First-principles data

We ran HSE06@PBE on a B3 AlAs(110) slab (4.1 Å film) and found that its electron affinity is 3.41 eV. In experiments on AlAs (F-43m), the electron affinity is 3.5 eV (approximate value).
We ran DFT (PBEsol) on rhombohedral Fe6 Ge4 Li1 in R-3m, No. 166 (remark: not the ground state) and found that its formation energy from the elements is -0.22 eV/atom.
When a neutral Si vacancy (site 5 of 5) in CSi9 in I-4m2 (50-atom cell, C-rich) is calculated with r2SCAN meta-GGA (remark: doubtful: it includes the strain energy of another functional's geometry), the E_form is 2.75 eV.
When the (110) surface of Ru2PtNi in Pmmm (6.5 Å film) is calculated with DFT (PBEsol), the DOS near EF (about ±0.2 eV) is 1.486 states/eV per atom.
We ran r2SCAN meta-GGA on trigonal Ag1 Pt1 Ru2 in P3m1, No. 156 and found that its formation energy from the elements is 0.06 eV/atom.
When an orthorhombic Cd4 S3 Se2 Zn1(100) slab in Imm2, No. 44 (8.2 Å film) is calculated with HSE06+D3(BJ), the ionisation energy is 6.53 eV.
We ran DFT (PBEsol) on trigonal Cd1 Mg1 O3 Zn1 in P3m1, No. 156 and found that its formation energy from the elements is -1.73 eV/atom.
We ran r2SCAN meta-GGA on the neutral V_{Ti} defect (next to 1 C and 5 N) in orthorhombic C1 N3 Ti4 in Cmmm, No. 65 (32-atom cell) and found that its DOS near EF (about ±0.4 eV) is 0.303 states/eV per atom.